crystalline TaWN2 on amorphous HfSiO4 with 4.5 O/nm² between them / r2SCAN meta-GGA (remark: a learned potential made the glass) / vacuum WF of the gate electrode with the dielectric removed 5.599 eV
rhombohedral Ni3Se2 (10-11) grown on cubic ZnAl2O4 (100) / r2SCAN+rVV10 / minimum interfacial distance 1.91 Å / interface dipole -1.05 eV